Task: estimate the r2SCAN and HSE06 result for Cu1 La3 O6 in Cmc2$_{1}$.
Answer: frequency ω of the strongest infrared-active mode 280 cm-1, integrated IR intensity (strongest peak) 1446 km/mol, IR intensity summed over all modes 7776 km/mol and maximum polar-mode LO frequency ω$_{LO}$ 595 cm-1